DFT results

compound, case, method, length of the newly formed Si-F bond in the product [Å]
"Si(100)-(2×1), with one F on each dimer atom", "etch step F(g) → F (on its neighbour Si), with the surface's Si-Si parted (the first reaction of F• near the C-Si back bond of (*Si)CF3; once the site has reacted with 2 F2; C in place of the reacting Si atom), 1.18 nm² cell", r2SCAN+rVV10, 1.63